Simulation summary

Compound; Case; Theory; Remark; Energy of reactive adsorption from the gas phase, negative for exothermic adsorption [eV]
F2 adsorbed on amorphous HfO2 (F: 6.7 nm⁻²); coverage 0.84 per nm², reacted: split into 2 × F (on Hf), 1 F-F bond opened; HSE06-D3//r2SCAN+rVV10; "not checked against measurements; one small patch, and a learned potential made the glass; the surface is metastable, as it has a lower form; other products may be lower"; -3.73